Task: estimate the PBEsol result for kotulskite (PdTe) (P63/mmc).
Answer: density of states within about 0.4 eV of the Fermi level 0.503 states/eV per atom

Task: estimate the LDA result for Zn substituting for Al (site 3 of 3) in Cu4Al3 (R3m) (16.7% Zn).
Answer: density of states within about 0.4 eV of the Fermi level 0.280 states/eV per atom